DFT results

Calculations on Ag2ZnSnTe2S2 [Fmm2] (at 300 K) with r²SCAN+rVV10 yield a frequency at which the normalised accumulated lattice thermal conductivity for 100 nm crystallites reaches 50% of 40 1/cm and a frequency at which the normalised accumulated lattice thermal conductivity for 100 nm crystallites reaches 90% of 91 1/cm. With r²SCAN+rVV10, we obtain for Th3Sb4 [I-43d] (at 300 K) a frequency at which the normalised accumulated lattice thermal conductivity for 100 nm crystallites reaches 50% of 51 1/cm and a frequency at which the normalised accumulated lattice thermal conductivity for 100 nm crystallites reaches 90% of 94 1/cm.